First-principles data

We ran r²SCAN (VASP, on a learned potential's structure, cutoff ev: 450, mesh ang: 45, semicore: True) on a Σ17(530) molybdenum grain boundary and found that its grain boundary formation energy is 2.08 J/m².
When a (10-13) grain boundary in Ru, second form is calculated with DFT-r2SCAN, the grain boundary formation energy is 1.101 J/m², the excess volume per unit area is 0.0522 Å and the resistance-area product is 0.517 fΩ m².
When the Cu Σ11(332) grain boundary is calculated with PET-MAD (a learned potential), the grain boundary formation energy is 0.769 J/m² and the excess volume per unit area is 0.231 Å.